Simulation summary

When Cu4S4Ti (I-42m) is calculated with r2SCAN+rVV10, the bulk elastic modulus is 89 GPa.